Calculated properties

formula  symmetry  system  functional  remark  result
MgO  -  Au_{Mg} center, total magnetization (μB): 2 for q = +1, 1 for q = 0  HSE06  the spin is unsure; such values missed their lab check  Franck–Condon energy EFC in final charge state +1, from the ground-state geometry of initial charge state 0 1.25 eV; Huang-Rhys parameter for charge state +1, from the relaxed geometry of charge state 0 19; energy of the effective phonon mode at charge +1, 1D configuration coordinate for the +1/0 transition 56 meV; Franck–Condon energy EFC in final charge state 0, from the ground-state geometry of initial charge state +1 1.35 eV; Huang-Rhys parameter for charge state 0, from the relaxed geometry of charge state +1 21; energy of the effective phonon mode at charge 0, 1D configuration coordinate for the +1/0 transition 58 meV
zinc-blende GaAs  F-43m  Zn on Ga's site next to a vacancy of As, net spin 0 μB at charge +2 and 1 μB at charge +1  DD-r2SCAN  one charge is never the lowest (negative U); such values missed their lab check  Franck–Condon energy EFC in final charge state +2, from the ground-state geometry of initial charge state +1 0.55 eV; Huang-Rhys parameter for charge state +2, from the relaxed geometry of charge state +1 43; energy of the effective phonon mode at charge +2, 1D configuration coordinate for the +2/+1 transition 13 meV; Franck–Condon energy EFC in final charge state +1, from the ground-state geometry of initial charge state +2 0.39 eV; Huang-Rhys parameter for charge state +1, from the relaxed geometry of charge state +2 31; energy of the effective phonon mode at charge +1, 1D configuration coordinate for the +2/+1 transition 12 meV
sapphire (Al2O3)  -  Al_{i} center, total magnetization (μB): 0 for q = +1, 1 for q = 0, metastable minimum for q = +1  DD-r2SCAN  a lower electronic state was found; such values missed their lab check  Franck–Condon energy EFC in final charge state +1, from the ground-state geometry of initial charge state 0 2.62 eV; Huang-Rhys parameter for charge state +1, from the relaxed geometry of charge state 0 46; energy of the effective phonon mode at charge +1, 1D configuration coordinate for the +1/0 transition 53 meV; energy of the effective phonon mode at charge 0, 1D configuration coordinate for the +1/0 transition 54 meV; FWHM at 0 K of the luminescence from hole capture by a centre of charge 0 0.74 eV
β-N4Si3  -  Ge_{Si}–Ge_{Si} complex, total magnetization (μB): 0 for q = 0, 1 for q = -1  DD-r2SCAN  one charge is never the lowest (negative U); the pair isn't bound at some charges; such values missed their lab check  Franck–Condon energy EFC in final charge state 0, from the ground-state geometry of initial charge state -1 1.80 eV; Huang-Rhys parameter for charge state 0, from the relaxed geometry of charge state -1 38; energy of the effective phonon mode at charge 0, 1D configuration coordinate for the 0/-1 transition 43 meV; energy of the effective phonon mode at charge -1, 1D configuration coordinate for the 0/-1 transition 42 meV; FWHM at 0 K of the luminescence from hole capture by a centre of charge -1 0.71 eV
GaN  -  P_{N}–Al_{Ga} complex, total magnetization (μB): 1 for q = +1, 0 for q = 0  HSE06  the pair isn't bound at some charges; from an extrapolated curve; such values missed their lab check  Franck–Condon energy EFC in final charge state +1, from the ground-state geometry of initial charge state 0 0.35 eV; Huang-Rhys parameter for charge state +1, from the relaxed geometry of charge state 0 7.7
Si  -  Pt_{Si}–In_{Si} complex, total magnetization (μB): 1 for q = 0, 0 for q = -1  HISS  such values missed their lab check  Franck–Condon energy EFC in final charge state 0, from the ground-state geometry of initial charge state -1 0.17 eV; Huang-Rhys parameter for charge state 0, from the relaxed geometry of charge state -1 13; energy of the effective phonon mode at charge 0, 1D configuration coordinate for the 0/-1 transition 13 meV; Franck–Condon energy EFC in final charge state -1, from the ground-state geometry of initial charge state 0 0.20 eV; Huang-Rhys parameter for charge state -1, from the relaxed geometry of charge state 0 14; energy of the effective phonon mode at charge -1, 1D configuration coordinate for the 0/-1 transition 14 meV
alpha-quartz SiO2  P3221  P on Si's site next to interstitial O, net spin 1 μB at charge 0 and 0 μB at charge -1, in a metastable form at charge 0  HSE06  such values missed their lab check  Franck–Condon energy EFC in final charge state 0, from the ground-state geometry of initial charge state -1 1.94 eV; Huang-Rhys parameter for charge state 0, from the relaxed geometry of charge state -1 55; energy of the effective phonon mode at charge 0, 1D configuration coordinate for the 0/-1 transition 31 meV; Franck–Condon energy EFC in final charge state -1, from the ground-state geometry of initial charge state 0 2.24 eV; Huang-Rhys parameter for charge state -1, from the relaxed geometry of charge state 0 45; energy of the effective phonon mode at charge -1, 1D configuration coordinate for the 0/-1 transition 45 meV
β-Ga2O3  C2/m, No. 12  Be_{Ga} center, Ga site with 4 O ligands, mean bond length 1.84 Å, net spin moment 1 μB when the charge is 0 and 0 μB when it is -1  HSE06  such values missed their lab check  Franck–Condon energy EFC in final charge state 0, from the ground-state geometry of initial charge state -1 1.15 eV; Huang-Rhys parameter for charge state 0, from the relaxed geometry of charge state -1 28; energy of the effective phonon mode at charge 0, 1D configuration coordinate for the 0/-1 transition 36 meV; Franck–Condon energy EFC in final charge state -1, from the ground-state geometry of initial charge state 0 1.59 eV; Huang-Rhys parameter for charge state -1, from the relaxed geometry of charge state 0 34; energy of the effective phonon mode at charge -1, 1D configuration coordinate for the 0/-1 transition 42 meV
AlN  -  V_{Al}–Ca_{Al} complex, total magnetization (μB): 0 for q = 0, 1 for q = -1  HISS  a lower electronic state was found; such values missed their lab check  Franck–Condon energy EFC in final charge state 0, from the ground-state geometry of initial charge state -1 1.26 eV; Huang-Rhys parameter for charge state 0, from the relaxed geometry of charge state -1 18; energy of the effective phonon mode at charge 0, 1D configuration coordinate for the 0/-1 transition 65 meV; Franck–Condon energy EFC in final charge state -1, from the ground-state geometry of initial charge state 0 1.25 eV; Huang-Rhys parameter for charge state -1, from the relaxed geometry of charge state 0 19; energy of the effective phonon mode at charge -1, 1D configuration coordinate for the 0/-1 transition 60 meV
OZn  -  C_{O} center, total magnetization (μB): 3 for q = +1, 2 for q = 0  r²SCAN  one charge is never the lowest (negative U); such values missed their lab check  Franck–Condon energy EFC in final charge state +1, from the ground-state geometry of initial charge state 0 0.55 eV; Huang-Rhys parameter for charge state +1, from the relaxed geometry of charge state 0 21; energy of the effective phonon mode at charge +1, 1D configuration coordinate for the +1/0 transition 19 meV; Franck–Condon energy EFC in final charge state 0, from the ground-state geometry of initial charge state +1 0.61 eV; Huang-Rhys parameter for charge state 0, from the relaxed geometry of charge state +1 22; energy of the effective phonon mode at charge 0, 1D configuration coordinate for the +1/0 transition 22 meV
4H-CSi  -  Zn_{Si} center, at a hexagonal (h) Si lattice site, total spin moment 3 μB in the +1 charge state and 2 μB in the 0 charge state  HSE06  the spin is unsure; such values missed their lab check  Franck–Condon energy EFC in final charge state +1, from the ground-state geometry of initial charge state 0 0.27 eV; Huang-Rhys parameter for charge state +1, from the relaxed geometry of charge state 0 5.0; energy of the effective phonon mode at charge +1, 1D configuration coordinate for the +1/0 transition 43 meV; Franck–Condon energy EFC in final charge state 0, from the ground-state geometry of initial charge state +1 0.32 eV; Huang-Rhys parameter for charge state 0, from the relaxed geometry of charge state +1 5.4; energy of the effective phonon mode at charge 0, 1D configuration coordinate for the +1/0 transition 50 meV
m-HfO2  -  Lu_{Hf}–F_{O} complex, O site with 3 Hf ligands, mean bond length 2.08 Å, net spin moment 1 μB when the charge is +1 and 0 μB when it is 0  HISS  from an extrapolated curve; such values missed their lab check  Franck–Condon energy EFC in final charge state +1, from the ground-state geometry of initial charge state 0 1.34 eV; Huang-Rhys parameter for charge state +1, from the relaxed geometry of charge state 0 44
diamond (C)  -  V_{C}–S_{C} complex, total magnetization (μB): 1 for q = -1, 0 for q = -2  DD-r2SCAN  such values missed their lab check  Franck–Condon energy EFC in final charge state -1, from the ground-state geometry of initial charge state -2 0.19 eV; Huang-Rhys parameter for charge state -1, from the relaxed geometry of charge state -2 2.1; energy of the effective phonon mode at charge -1, 1D configuration coordinate for the -1/-2 transition 89 meV; Franck–Condon energy EFC in final charge state -2, from the ground-state geometry of initial charge state -1 0.18 eV; Huang-Rhys parameter for charge state -2, from the relaxed geometry of charge state -1 2.1; energy of the effective phonon mode at charge -2, 1D configuration coordinate for the -1/-2 transition 89 meV
SeZn  -  H_{i} center, total magnetization (μB): 0 for q = +1, 1 for q = 0  HSE06  a lower electronic state was found; one charge is never the lowest (negative U); such values missed their lab check  Franck–Condon energy EFC in final charge state +1, from the ground-state geometry of initial charge state 0 2.79 eV
bixbyite In2O3  Ia-3  Mg on In's site next to a vacancy of O, on the In site with 6 O neighbours at a mean 2.19 Å, net spin 1 μB at charge +2 and 0 μB at charge +1, in a metastable form at charge +1  HISS  from an extrapolated curve; such values missed their lab check  Franck–Condon energy EFC in final charge state +2, from the ground-state geometry of initial charge state +1 1.23 eV; Huang-Rhys parameter for charge state +2, from the relaxed geometry of charge state +1 38
ordered Hf0.5Zr0.5O2  Pc, No. 7  Si_{Hf} center, total magnetization (μB): 0 for q = 0, 1 for q = -1, metastable minimum for q = -1  HISS  it has rearranged away from the named sites; from an extrapolated curve; such values missed their lab check  Franck–Condon energy EFC in final charge state -1, from the ground-state geometry of initial charge state 0 0.97 eV; Huang-Rhys parameter for charge state -1, from the relaxed geometry of charge state 0 18
monoclinic O2Zr  -  Au_{Zr} center, total magnetization (μB): 1 for q = -2, 0 for q = -3, metastable minimum for q = -3  DD-r2SCAN  such values missed their lab check  Franck–Condon energy EFC in final charge state -2, from the ground-state geometry of initial charge state -3 1.53 eV; Huang-Rhys parameter for charge state -2, from the relaxed geometry of charge state -3 56; energy of the effective phonon mode at charge -2, 1D configuration coordinate for the -2/-3 transition 24 meV; Franck–Condon energy EFC in final charge state -3, from the ground-state geometry of initial charge state -2 1.34 eV; Huang-Rhys parameter for charge state -3, from the relaxed geometry of charge state -2 53; energy of the effective phonon mode at charge -3, 1D configuration coordinate for the -2/-3 transition 22 meV
cubic BAs  -  Cu atom occupying a B lattice site, net spin 1 μB at charge -1 and 0 μB at charge -2  DD-r2SCAN  such values missed their lab check  Franck–Condon energy EFC in final charge state -1, from the ground-state geometry of initial charge state -2 0.10 eV; Huang-Rhys parameter for charge state -1, from the relaxed geometry of charge state -2 4.4; energy of the effective phonon mode at charge -1, 1D configuration coordinate for the -1/-2 transition 24 meV; Franck–Condon energy EFC in final charge state -2, from the ground-state geometry of initial charge state -1 0.10 eV; Huang-Rhys parameter for charge state -2, from the relaxed geometry of charge state -1 4.4; energy of the effective phonon mode at charge -2, 1D configuration coordinate for the -1/-2 transition 24 meV
rutile O2Ti  P4_2/mnm, No. 136  Mo_{Ti} center, total magnetization (μB): 0 for q = +2, 1 for q = +1  HSE06  depends on the cell's size; such values missed their lab check  Franck–Condon energy EFC in final charge state +2, from the ground-state geometry of initial charge state +1 1.09 eV; Huang-Rhys parameter for charge state +2, from the relaxed geometry of charge state +1 27; energy of the effective phonon mode at charge +2, 1D configuration coordinate for the +2/+1 transition 34 meV; Franck–Condon energy EFC in final charge state +1, from the ground-state geometry of initial charge state +2 1.08 eV; Huang-Rhys parameter for charge state +1, from the relaxed geometry of charge state +2 32; energy of the effective phonon mode at charge +1, 1D configuration coordinate for the +2/+1 transition 28 meV
GaInO4Zn  P2/m, No. 10  F_{i}–Mg_{Zn} complex, ordered-cation model, N↑ − N↓ equivalent to 2 μB at q = +1 and 1 μB at q = 0, q = 0 not in its lowest-energy configuration but a metastable one  r²SCAN  the same atoms are lower as another defect; the spin is unsure; one charge would lose its carrier to a band; such values missed their lab check  Franck–Condon energy EFC in final charge state 0, from the ground-state geometry of initial charge state +1 0.39 eV
rutile GeO2  P4_2/mnm, No. 136  N_{O} center, total magnetization (μB): 0 for q = +5, 1 for q = +4, metastable minimum for q = +4  DD-r2SCAN  it has rearranged away from the named sites; the same atoms are lower as another defect; an unsure charge correction; such values missed their lab check  Franck–Condon energy EFC in final charge state +5, from the ground-state geometry of initial charge state +4 1.60 eV; Huang-Rhys parameter for charge state +5, from the relaxed geometry of charge state +4 37; energy of the effective phonon mode at charge +5, 1D configuration coordinate for the +5/+4 transition 38 meV; energy of the effective phonon mode at charge +4, 1D configuration coordinate for the +5/+4 transition 42 meV; FWHM at 0 K of the luminescence from hole capture by a centre of charge +4 0.66 eV
hexagonal La2O3  -  Sb_{La} center, total magnetization (μB): 0 for q = +2, 1 for q = +1, metastable minimum for q = +2  DD-r2SCAN  one charge is never the lowest (negative U); such values missed their lab check  Franck–Condon energy EFC in final charge state +2, from the ground-state geometry of initial charge state +1 1.34 eV; Huang-Rhys parameter for charge state +2, from the relaxed geometry of charge state +1 53; energy of the effective phonon mode at charge +2, 1D configuration coordinate for the +2/+1 transition 21 meV; Franck–Condon energy EFC in final charge state +1, from the ground-state geometry of initial charge state +2 1.84 eV; Huang-Rhys parameter for charge state +1, from the relaxed geometry of charge state +2 58; energy of the effective phonon mode at charge +1, 1D configuration coordinate for the +2/+1 transition 29 meV